formula	symmetry	method	remark	magnetic moment [μB per atom]
RaNiC2	P4/nmm	r2SCAN+rVV10	-	0.00
KAlTe2	I-42d	r2SCAN meta-GGA	-	0.00
Rb2AsSe2	P21/c	HSE06+D3	-	0.00
BiB3S6	P63/m	r2SCAN meta-GGA	-	0.00
Pt11Ge6	Imm2	r2SCAN meta-GGA	-	0.00
Hf2MnOs	Fm-3m	r2SCAN meta-GGA	-	0.43
Mg3Ni2	P42/mnm	r2SCAN meta-GGA	-	0.00
Ba8Ru7O24	R-3m	r2SCAN meta-GGA	-	0.00
CdIn2SnP4	I-42m	r2SCAN+rVV10	-	0.00
Fe4Ge2B	I4/mcm	r2SCAN meta-GGA	-	1.35
BaPdO3	P63/mmc	r2SCAN meta-GGA	-	0.00
BaRh2Ge2	I4/mmm	r2SCAN meta-GGA	-	0.00
MoTeO6	P2/c	r2SCAN+U	-	0.00
Tc9Al8Ge10	I4mm	DFT (PBEsol)	-	0.00
ZrSb2O7	C2/c	r2SCAN meta-GGA	-	0.00
HgS5	P-4b2	r2SCAN+rVV10	-	0.00
FeCo2Ni2Zn	P4/mmm	r2SCAN meta-GGA	-	0.00
KNaPb4Bi2Se4S4	P2/m	r2SCAN meta-GGA	-	0.00
CsNaBiS2	Pc	r2SCAN+rVV10	-	0.00
Ti6Ta2C7	Fm-3m	r2SCAN meta-GGA	-	0.00
UMo6S8	R-3	r2SCAN meta-GGA	the magnetic order is undecided	0.15
CaBi12BeTe21	R3	vdW-DF-cx	-	0.00
ZnGaPS	R3m	r2SCAN meta-GGA	-	0.00
BaScIr	P4/nmm	r2SCAN meta-GGA	-	0.00
USc6C6	P1	r2SCAN meta-GGA	-	0.00
ZrPtGa	P-62m	r2SCAN meta-GGA	-	0.00
Hf12TlInGe4C6	P-6	r2SCAN meta-GGA	-	0.00
Fe2Al3Si	Fd-3m	r2SCAN meta-GGA	-	0.00
tetragonal double perovskite Sr2GaSbO6	-	r2SCAN meta-GGA	-	0.00
ScIr5As	P4/mmm	r2SCAN meta-GGA	-	0.00
SnV16S24	P-1	DFT (PBEsol)	-	0.00
GeN	P63/mmc	r2SCAN+rVV10	-	0.00